Within ωB97M-V//r²SCAN+rVV10, the reaction [C6H13S]* + HfCl4 → Cl* + [C6H13S]HfCl3 at a full inhibitor layer of hexanethiol (bound by HexSH + OH* → C6H13S* + H2O; 4.2 per nm²) on amorphous HfO2 surface bearing 6.7 OH groups per nm² (surface cell area 1.19 nm²) (remark: not checked against measurements; from a constrained structure, not a true saddle; one patch of a glass that a learned potential made; the top may be a constrained point on the way into the layer) is found to have a transition-state energy (relative to the separated reactants) of 0.10 eV.
low-density amorphous InGaZnO4 (4.75 g/cm³) with an O vacancy (sample #1 (168 atoms), Fermi level at the CBM, relative to ½O2) was studied in HISS (remark: a learned potential made the glass; not checked against measurements), where its lowest formation energy plus long-range migration barrier (charge +2) equals 5.53 eV.
Within scalar-relativistic LDA, a free pair of neutral calcium and scandium atoms (lowest state identified, atoms colliding head-on, vs. initial relative kinetic energy) (remark: not checked against measurements) is found to have a distance of closest approach (at 1 eV) of 1.982 Å, a distance of closest approach (at 3 eV) of 1.784 Å, a distance of closest approach (at 10 eV) of 1.516 Å, a distance of closest approach (at 30 eV) of 1.252 Å, a distance of closest approach (at 100 eV) of 0.948 Å and a distance of closest approach (at 300 eV) of 0.714 Å.
Hf in place of one Ti atom in the top plane of the Ti(0001) surface was studied in RPBE on rescaled rev-vdW-DF2 geometries (remark: the same calculation in rev-vdW-DF2 missed its lab check on pure metals; magnetic, but relaxed without spin; reference state: magnetic, but relaxed without spin), where its segregation energy (from the like site 4.5 Å deep, negative if this site is favored) equals -0.11 eV.
Within PBEsol ΔSCF on r²SCAN geometries, Hf replacing Zr in monoclinic ZrO2 (P2_1/c, monoclinic) (charge 0, atom: O with 2 Zr at 2.05 to 2.16 Å and 1 Hf at 2.06 Å, 2.1 Å from the defect) (remark: such values missed their lab check) is found to have a core-level O 1s binding-energy shift (relative to the same site in the perfect crystal) of 0.01 eV and a core-level O 1s binding-energy shift (relative to the mean over O's sites in the perfect crystal) of -0.21 eV.
The hop of a single Si impurity into an adjacent Ru vacancy in Ru (P6_3/mmc, hexagonal) (d = 2.64 Å, Δ(x, y, z) = (0.33, 0.67, 0.5) in fractional coordinates) was studied in LAK + a wind-force scattering model (remark: the same calculation in r2SCAN missed its lab check; its sign is often wrong in transition metals), where its electron-wind coefficient K, the wind's effective charge times the resistivity (negative if pushed along the electron flow) (current along the jump) equals 93 μΩ cm.
An O atom (in Cl4MoO; bonded to Mo, and to Si of the surface) of reacted MoOCl4 (inserted into a surface Si-O bond) on SiO2 (amorphous, dried, strained and exposed Si, free OH: 1.4/nm²) (adsorbed at an areal density of 0.69/nm²) was studied in HSE06 ΔSCF on r²SCAN+rVV10 geometries (remark: its lab check passed, but had no case like this; one small patch, and a learned potential made the glass; the surface is metastable, as it has a lower form; other products may be lower), where its core-level O 1s binding energy (from the vacuum level of the adsorbate-free surface, calibrated to one measured line) equals 537.64 eV and its core-level O 1s binding-energy shift (relative to the substrate's own line) equals -0.52 eV.
The band of the bend of OH bonded to two Al (the 6th highest in wavenumber of 6 such; one mode per cell) on amorphous Al2O3 slab bearing 7.2 OH per square nanometer of surface (1.1 nm² surface cell) was studied in PBEsol (remark: such values missed their lab check in r2SCAN+rVV10; one small patch, and a learned potential made the glass), where its harmonic wavenumber equals 756 cm-1.
Ga (Cmcm, orthorhombic) (relaxed using the r2SCAN functional, a the shortest axis and b the longest) was studied in HSE06 (remark: the lattice has imaginary phonons at 295 K in one or more functionals), where its ballistic conductance per area (across the (001) plane) equals 1.24 ×10¹⁵ S/m², its ballistic conductance per area (across the (100) plane) equals 0.919 ×10¹⁵ S/m², its ballistic conductance per area (across the (010) plane) equals 0.985 ×10¹⁵ S/m², its ballistic conductance per area (across the (110) plane) equals 0.935 ×10¹⁵ S/m², its ballistic conductance per area (across the (101) plane) equals 1.11 ×10¹⁵ S/m² and its ballistic conductance per area (across the (011) plane) equals 1.17 ×10¹⁵ S/m².
The reaction [CH3O3S]* + MoCl5 → Cl* + [CH3O3S]MoCl4* at a full inhibitor layer of methanesulfonic acid (bound by MeSO3H → CH3SO3* + ½ H2; 5.9 per nm²) on bare molybdenum(110) (A = 1.54 nm², P = 10 Pa) was studied in transition-state theory on optB88-vdW//r²SCAN+rVV10 (remark: not checked against measurements; each molecule is taken to wait as the bound ion; from a constrained structure, not a true saddle; includes a rearrangement of the surface; the top may be a constrained point on the way into the layer; with estimated vibrations), where its log10 of the reverse rate constant in s⁻¹ (400 °C) equals 12.3.
Within ωB97M-V//PBE0-D3(BJ), the gas-phase reaction ZrCp2Et2 → ZrCp2HEt + C2H4 (remark: not checked against measurements) is found to have a reaction enthalpy at 298 K of 99.4 kJ/mol, a Gibbs energy of reaction at 298 K and 1 bar of 55 kJ/mol, a Gibbs energy of reaction at 500 K and 1 bar of 25 kJ/mol and a Gibbs energy of reaction at 700 K and 1 bar of -5 kJ/mol.
Within r²SCAN ΔSCF on r²SCAN+rVV10 geometries, an F atom (bonded to Si; F-Si 1.59 Å; one of 2 alike) of intact adsorbed SiF4 on β-Si3N4 (0001) with surface densities of 6.0 nm⁻² for NH2 and 6.0 nm⁻² for NH (adsorbed at an areal density of 0.67/nm²) (remark: not checked against measurements) is found to have a core-level F 1s binding-energy shift (relative to F bonded to Si in gaseous SiF4) of -4.10 eV, an initial-state part of the F 1s shift (relative to F bonded to Si in gaseous SiF4) of -2.86 eV and a final-state (screening) part of the F 1s shift (relative to F bonded to Si in gaseous SiF4) of -1.24 eV.